Simulation summary

Formula; Symmetry; System; Method; Remark; Result
HfB2; P6/mmm; F trapped at a vacancy of B, F next to 3 Hf and 4 B; DFT-r2SCAN; rough, from a coarse k-mesh; relaxation volume 9.3 Å³
α-Al2O3; -; nearest-neighbor Zn_Al–Cl_O pair, lowest-energy structure taken separately for each charge; DFT-r2SCAN; not checked against measurements; "relaxation volume (charge 0) 16.0 Å³; slope of the formation energy with tensile biaxial strain in the (001) plane (charge 0) -416 meV/%; slope of the formation energy with tensile strain under uniaxial stress along [100] (charge 0, minimum over orientations) -161 meV/%; slope of the formation energy with tensile strain under uniaxial stress along [100] (charge 0, maximum over orientations) -126 meV/%"
quartz (SiO2); P3_221, trigonal; nearest-neighbor Ge_Si–C_O pair, lowest-energy structure taken separately for each charge; DFT-r2SCAN; not checked against measurements; "relaxation volume (charge -2, Fermi level at the valence band top) 10.6 Å³; relaxation volume (charge -2, Fermi level at the conduction band bottom) -19.2 Å³; slope of the formation energy with tensile biaxial strain in the (001) plane (charge -2, Fermi level at the valence band top) -52 meV/%; slope of the formation energy with tensile strain under uniaxial stress along [100] (charge -2, Fermi level at the valence band top, minimum over orientations) -46 meV/%; slope of the formation energy with tensile strain under uniaxial stress along [100] (charge -2, Fermi level at the valence band top, maximum over orientations) 16 meV/%"
InP; -; nearest-neighbor Si_In–Mg_In pair, lowest-energy structure taken separately for each charge; DFT-r2SCAN; -; "relaxation volume (charge 0) -19.9 Å³; slope of the formation energy with tensile biaxial strain in the (001) plane (charge 0, minimum over orientations) 68 meV/%; slope of the formation energy with tensile biaxial strain in the (001) plane (charge 0, maximum over orientations) 81 meV/%; slope of the formation energy with tensile strain under uniaxial stress along [110] (charge 0, minimum over orientations) 31 meV/%; slope of the formation energy with tensile strain under uniaxial stress along [110] (charge 0, maximum over orientations) 40 meV/%"
Ge; -; Re_Ge center, lowest-energy structure taken separately for each charge; DFT-r2SCAN; -; "relaxation volume (charge -1, Fermi level at the valence band top) -0.3 Å³; relaxation volume (charge -1, Fermi level at the conduction band bottom) -7.8 Å³; slope of the formation energy with tensile biaxial strain in the (001) plane (charge -1, Fermi level at the valence band top) 2 meV/%; slope of the formation energy with tensile strain under uniaxial stress along [110] (charge -1, Fermi level at the valence band top) 1 meV/%"
alpha-quartz GeO2; -; Cl_i center, most stable configuration on the diffusion path; DFT-PBEsol; not checked against measurements; "relaxation volume (charge +1, Fermi level at the valence band top) 18.0 Å³; relaxation volume (charge +1, Fermi level at the conduction band bottom) 23.0 Å³"
monoclinic HfO2; P21/c; C on O's site next to W on Hf's site, in its lowest form at each charge; DFT-HSE06; not checked against measurements; "relaxation volume (charge -2, Fermi level at the valence band top) 4.7 Å³; relaxation volume (charge -2, Fermi level at the conduction band bottom) 4.6 Å³"
zinc-blende SiGe; F-43m; Au on Si's site, an ordered alloy, in its lowest form at each charge; DFT-r2SCAN; "the spin is unsure; not checked against measurements"; "relaxation volume (charge -1, Fermi level at the valence band top) 5.1 Å³; relaxation volume (charge -1, Fermi level at the conduction band bottom) 8.0 Å³; slope of the formation energy with tensile biaxial strain in the (001) plane (charge -1, Fermi level at the valence band top, minimum over orientations) -182 meV/%; slope of the formation energy with tensile biaxial strain in the (001) plane (charge -1, Fermi level at the valence band top, maximum over orientations) 38 meV/%; slope of the formation energy with tensile strain under uniaxial stress along [110] (charge -1, Fermi level at the valence band top, minimum over orientations) -88 meV/%; slope of the formation energy with tensile strain under uniaxial stress along [110] (charge -1, Fermi level at the valence band top, maximum over orientations) 18 meV/%"